Calculated properties

HSE06 on r2SCAN geometries predicts that a Zn atom (bonded to 4 O; 3.52 Å from the defect) at an O vacancy holding one H (charge -1; as H on metal; the missing O was bonded to 2 Ga and 2 Zn; nearest metals Zn at 2.0 Å, Ga at 2.0 Å, Zn at 2.0 Å, Ga at 2.4 Å and Zn at 3.3 Å) in amorphous InGaZnO4 (remark: such values missed their lab check; a learned potential made the glass; metals trap two of the electrons, and in HSE06 such forms are almost never as stable as charge +1) has a ⁶⁷Zn quadrupolar coupling constant C_Q of -12.1 MHz.